[DFT-HSE06] Gd2Mn3Sb4S12 (P-1): theoretical minimum direct band gap = 2.04 eV, theoretical E_g (with SOC) = 1.70 eV